Computed values

Formula & Symmetry & Case & Theory & Remark & Result \\
\hline
Ge(111) surface with each topmost Ge atom bonded to one H atom & - & etch step (*Ge)3Ge(OH) + H2O(g) → (*Ge)2Ge(OH)2 + *GeH (H2O breaking the Ge-Ge back bond), simulation cell of 1.25 nm² & rev-vdW-DF2//r2SCAN+rVV10 & r2SCAN+rVV10 missed its lab check on barriers & activation barrier relative to the adsorbed reactants 2.08 eV; E(TS) − E(separated reactants) 1.70 eV; reverse activation energy 1.02 eV \\
zirconium silicate & No. 141 & complex of an aluminum atom occupying a silicon lattice site and the oxygen vacancy, charge +2, spin 1/2, about C1 symmetry, nucleus: Zr with 8 O at 2.11 to 2.31 Å, 2.18 Å from the atom with the most spin & PBEsol on HSE06 geometries & the isotropic part lacks core polarization & axial hyperfine parameter b of ⁹¹Zr (defined by A∥ = a + 2b) -0.70 MHz \\
N vacancy near the interface of Si3N4 on polar GaN surfaces & - & 2.2 Å into amorphous Si3N4 from interface 2 (N face, (000-1), of GaN), site bonded to 3 Si & HSE06 hybrid DFT & one site in one model; one charge is only metastable; not converged with the cell's size; this method missed its lab check & (+1/0) charge transition level above the VBM of GaN 3.40 eV; CTL (+1/0) depth below the GaN CBM -0.19 eV; (+1/0) charge transition level above the a-Si3N4 VBM 3.06 eV; trap depth below the conduction band of amorphous Si3N4, +1/0 transition 1.39 eV \\
gaseous Ta(OEt)4 & - & name: tetraethoxotantalum & G0W0@ωB97X-D3(BJ)//ωB97X-D3(BJ) & not checked against measurements & vertical ionization energy from occupied level 13 (counted from the HOMO, degenerate levels as one) 15.9 eV; vertical ionization energy from occupied level 14 (counted from the HOMO, degenerate levels as one) 16.2 eV; vertical ionization energy from occupied level 15 (counted from the HOMO, degenerate levels as one) 20.0 eV; vertical ionization energy from occupied level 16 (counted from the HOMO, degenerate levels as one) 20.2 eV; vertical ionization energy from occupied level 17 (counted from the HOMO, degenerate levels as one) 23.7 eV; vertical ionization energy from occupied level 18 (counted from the HOMO, degenerate levels as one) 29.9 eV \\
Rh(acac)3* → Rh(CH3C(O)CHC(CH2)O)(acac)2* + H* step on rhodium (111) bearing 11.4 adsorbed Al atoms per nm² & - & 1.57 nm² cell, acac: acetylacetonate & rev-vdW-DF2 & this method missed its lab check on clean surfaces' barriers; the layer has a lower arrangement that the search missed; the surface itself rearranges; the search may have missed a lower arrangement of the layer & transition-state energy referenced to the vapor-phase reactant -2.62 eV; transition-state energy relative to that on the clean surface, both referenced to the gas phase -0.58 eV \\
In-Zn-O in the amorphous phase (In:Zn at. ratio 5:1) & - & O atom (bonded to 3 In and 1 Zn; 2.60 Å from the defect) at interstitial H (charge -1; as H on metal; nearest metals In at 1.7 Å, In at 1.8 Å, In at 2.7 Å, Zn at 3.4 Å and Zn at 3.6 Å) & r2SCAN meta-GGA & such values missed their lab check; a learned potential made the glass; usually not the lowest form at this charge; the sign means little, as η is near 1 & ¹⁷O quadrupolar coupling constant C_Q -1.76 MHz; asymmetry parameter η of the electric field gradient tensor 0.99 \\
amorphous InGaZnO_x (In/Ga/Zn molar ratio 5/1/6) & - & O atom (bonded to 2 In and 2 Zn; 3.40 Å from the defect) at an O vacancy holding one H (charge +1; as H on metal; the missing O was bonded to 2 In and 2 Zn; nearest metals In at 1.8 Å, In at 2.1 Å, Zn at 2.4 Å, Zn at 2.7 Å and Zn at 2.9 Å) & r2SCAN meta-GGA & not checked against measurements; a learned potential made the glass; includes a lasting rearrangement of the glass; without the cell's charged background, about 0.2 eV higher per unit of positive charge; with the core hole its sign may differ & initial-state O 1s core-level binding energy shift relative to the O average in the defect-free film -0.06 eV; O 1s BE shift (initial state only, same atom, defective minus pristine) -0.02 eV \\
cubic zinc blende Al0.75Sc0.25N with As replacing 8.33% of the anions & - & zero pressure, one Al36Sc12N44As4 SQS & r2SCAN+rVV10 & not checked against measurements & lattice parameter a 4.578 angstrom \\
ZnInGaO4 & R3m & Na on Ga's site, ordered model, charge -2, no free-carrier scattering, 1e20 defects/cm³, 300 K, relaxation-time approximation & PBEsol (partly with r2SCAN force constants) + T-matrix and Boltzmann transport & the same calculation in r2SCAN missed its lab check on dopants that give free carriers; the defect's scattering is probably a little low; the real, disordered material conducts heat much less well & mean free path below which phonons carry 50% of the heat 190 nm \\
elementary step HI* → H* + I* on the Si-terminated NbSi2(10-12) surface bearing 9.8 pre-adsorbed Si per nm² & - & in-plane cell area 1.53 nm² & RPBE//rev-vdW-DF2 & no saddle, as the path falls straight to the products; the top lies below the separated reactants or products & maximum energy along the proposed path relative to the separately adsorbed products 1.32 eV; apparent activation energy along the proposed path, relative to the reactant in the gas phase 0.00 eV \\
the reaction SiCH3* + H* → CH4* + Si* on Si-terminated Mo5Si3(110) & - & - & r2SCAN+rVV10//rev-vdW-DF2 & the same calculation in rev-vdW-DF2 missed its lab check; a lower path, on which other bonds change too, may exist & activation energy E_a (reference: reactants adsorbed separately) 2.88 eV \\
monoclinic HfO2 & P21/c & N on O's site next to Sc on Hf's site, charge -1, spin 1/2, on the O site with 4 Hf at a mean 2.20 Å, about C1 symmetry, nucleus: Hf with 6 O at 2.03 to 2.29 Å and 1 N at 2.13 Å, 2.13 Å from the atom with the most spin & HSE06 hybrid DFT & this charge is never the stable one; the isotropic part lacks core polarization & ¹⁷⁷Hf principal hyperfine coupling constant (smallest in magnitude) -14.4 MHz; ¹⁷⁷Hf principal hyperfine coupling constant (middle by magnitude) -16.4 MHz; ¹⁷⁷Hf principal hyperfine coupling constant (largest in magnitude) -18.1 MHz \\
Bi3SbTe6 & No. 166 & interstitial boron, ordered alloy & HSE06 hybrid DFT & a lower state may be missing; spin-orbit coupling matters here, and is left out; this method missed its lab check & (+3/+1) charge transition level above the VBM 0.38 eV; (+3/+1) charge transition level below the CBM 0.34 eV \\
oxidation of the Si–Ge bond in the SiGe cluster model SiH(GeH3)(OH)-GeH3 by ClO⁻ in water & - & one-step oxidation, [etchant] = 1 M, 3 extra explicit H2O & PBE0-D3(BJ)/SMD//B3LYP-D4 & this method missed its lab check & Gibbs free energy of the reactant complex relative to the separated reactants at 25 °C 14.2 kJ mol⁻¹; Gibbs energy of the transition state relative to the separated reactants (Si-O forms, Ge-O forms, Si-Ge breaks and O-Cl breaks, 25 °C) 45.3 kJ/mol; G(product complex) − G(separated reactants) at 25 °C -399.1 kJ mol⁻¹ \\
antipolar orthorhombic (Pbca) ZrO2 doped with 6.25 cat.% Ga, charge-compensated by oxygen vacancies on 1.56% of the O sites & - & +1% biaxial strain relative to the polar phase's (111) plane, lowest-energy orientation for this phase, one Zr30Ga2O63 SQS cell & r2SCAN+rVV10 & - & unit-cell volume per cation site 33.84 Å^3; mean of the two in-plane normal stresses (positive in tension) 3.6 GPa \\
Ga-Zn-O in the amorphous phase (Ga:Zn at. ratio 2:1) & - & Ga atom (bonded to 4 O; 3.84 Å from the defect) at interstitial H (charge -1; as a hydroxyl; nearest metals Ga at 2.4 Å, Ga at 2.6 Å, Ga at 2.9 Å, Zn at 3.0 Å and Ga at 3.1 Å) & LAK on r2SCAN geometries & such values missed their lab check; a learned potential made the glass; metals trap two of the electrons & ⁷¹Ga QCC (C_Q) 24.7 MHz \\
gaseous Cr(CO)4(NMe3)⁺ & - & quartet, cation of: tetracarbonyl(trimethylamine)chromium & ωB97X-D3(BJ) & a ground state's spin is unsure & zero-point energy 4.245 eV \\
five-coordinate site of GaF3(01-12) & - & ligand transfer F* + NbCl5 → Cl* + NbFCl4, which hands Cl to a top Ga atom (originally bonded to 5 F), surface area of 2.01 nm² per cell & rev-vdW-DF2//r2SCAN+rVV10 & not checked against measurements; the ligand ends on another atom & energy change of reaction, separated reactants to products after desorption -0.46 eV \\
m-Hf0.5Zr0.5O2 (space group P21/c) with substitutional Al at 6.25% of cation sites and H at 3.12% of anion sites & - & zero pressure, one Hf15Zr15Al2O62H2 SQS & GGA-PBEsol & not checked against measurements & theoretical band gap E_g (counting any defect levels) 3.5 eV \\
the reaction CH3OH* → CH2OH* + H* on Ir(111) precovered with 1.9 (EtCp) per nm² & - & 1.61 nm² cell & harmonic transition-state theory on rev-vdW-DF2 & this method missed its lab check on clean surfaces' barriers & lg(k_fwd/s⁻¹) at 200 °C 5.3; lg(k_fwd/s⁻¹) at 300 °C 6.5; lg(k_fwd/s⁻¹) at 400 °C 7.3; 300 °C reverse rate constant per site at unit coverages, log10(k/s⁻¹) 7.2 \\
near-interface H interstitial in SiO2/Si(110) & - & d = 4.4 Å from interface 1 into a-SiO2, bonding: 1 O (q = +1), 1 Si (q = -1) & HSE06 hybrid DFT & one site in one model; its rebonding leaves an atom further out short of a bond; its depth differs with its charge; this method missed its lab check & effective Hubbard correlation energy U of the defect at charge 0 -2.03 eV \\
amorphous InGaZnO_x (In/Ga/Zn molar ratio 3/1/1) & - & Zn atom (bonded to 5 O at 1.95 to 2.34 Å), sample 6, generated by quenching, no defect introduced & r2SCAN with semicore states & such values missed their lab check; a learned potential made the glass & ⁶⁷Zn NMR quadrupolar coupling parameter C_Q 22.9 MHz \\
gaseous GaF(OH)2 & - & name: fluorodihydroxogallium & binary-encounter-Bethe (BEB) theory on G0W0 levels//ωB97X-D3(BJ) & this method missed its lab check & maximum total electron-impact ionization cross section 7.87 Å² \\
an O vacancy holding one H in amorphous In-Si oxide (In:Si = 5:1) & - & Fermi level at the conduction band minimum, against ½O2 and ½H2 & HISS & a learned potential made the glass; not checked against measurements; some of its traps are shallow in r2SCAN, and may ionise in a larger cell; at some sites another trap is over 1 eV lower & standard deviation of the defect formation energy across sites (q = -1) 0.79 eV \\